{"compound": "intermetallic ScIrGa2", "space_group": "Cmcm", "method": "r²SCAN+SOC", "density of states within about 0.2 eV of the Fermi energy [states/eV per atom]": 0.534}